DFT results

ωB97M-V//r²SCAN+rVV10 predicts that the reaction C6H6N* + H2 → aniline + H* at a full inhibitor layer of aniline (bound by aniline + OH* → C6H6N* + H2O; 4.5 per nm²) on a-Al2O3 with an OH site density of 7.2 sites/nm² (1.11 nm² supercell) (remark: r2SCAN+rVV10 missed its lab check on layers' densities and losses; one patch of a glass that a learned potential made; the slab has a lower form) has an activation barrier from the adsorbed state of 1.89 eV, an E_TS relative to the separated reactants of 1.80 eV, an energy change of reaction from isolated reactants to adsorbed products of 0.99 eV, a reaction energy between isolated reactants and isolated products of 1.68 eV and an energy required to desorb the gaseous product of 0.69 eV.
LAK on r²SCAN geometries predicts that an H atom (neighbours Ga at 1.63 Å (which has 3 O), Zn at 1.73 Å (3 O); nearest O at 2.66 and 2.72 Å) at an O vacancy holding one H (charge +1; as H on metal; the missing O was bonded to 2 Ga and 1 Zn; nearest metals Ga at 1.7 Å, Zn at 1.8 Å, Ga at 2.8 Å, Zn at 3.4 Å and Ga at 3.7 Å) in InGaZnO4 (amorphous, low density, 5.24 g/cm³) (remark: such values missed their lab check, which had only other elements; a learned potential made the glass; the structure isn't a minimum in HSE06; includes a lasting rearrangement of the glass) has a ²H quadrupole coupling C_Q (eQV_zz/h) of 0.097 MHz and a η (EFG) of 0.08.
B2GP-PLYP-D3(BJ)//ωB97X-D3(BJ) gives gaseous 1-C4F8 (name: octafluoro-1-butene) an IE_v of 10.92 eV, a first adiabatic ionization energy of 10.33 eV and an adiabatic electron affinity of 0.38 eV.
RPBE//rev-vdW-DF2 gives MoOCl4 on Zn-precovered Mo(110) (14.3 Zn/nm²) (surface cell area 1.12 nm²) (remark: the same calculation in rev-vdW-DF2 missed its lab check on clean surfaces) an adsorption energy, with more negative values meaning stronger binding of -1.00 eV.
r²SCAN+rVV10 gives perovskite-structured BaSnO3 ((110) film at -2% biaxial strain, space group Cmmm) (remark: not checked against measurements; functionals give different space groups) a fraction of O character at the top of the valence band of 0.99, a Sn contribution to the conduction band minimum of 0.70 and an O contribution to the conduction band minimum of 0.30.
r²SCAN-D4//ωB97X-D3(BJ) gives the gas-phase dissociative electron attachment e⁻ + Mg(CF3)Cl → Mg(CF3) + Cl⁻ (remark: not checked against measurements) a thermochemical threshold at 0 K of 1.10 eV.
PBE0-D3(BJ)//ωB97X-D3(BJ) gives the gas-phase dissociation La(SH)3 → La(SH)2 + SH (remark: not checked against measurements) a bond dissociation energy at 0 K of 4.00 eV.
scalar-relativistic ωB97M-V predicts that the He + F system (two neutral atoms in free space) (zero of energy at infinitely separated atoms, lowest electronic state obtained) (remark: not checked against measurements) has an interaction energy ΔE_int at 0.6 Å of 24.96 eV, an interaction energy ΔE_int at 0.7 Å of 16.29 eV, an interaction energy ΔE_int at 0.8 Å of 11.42 eV, an interaction energy ΔE_int at 0.9 Å of 7.861 eV, an interaction energy ΔE_int at 1 Å of 5.239 eV and an interaction energy ΔE_int at 1.1 Å of 3.442 eV.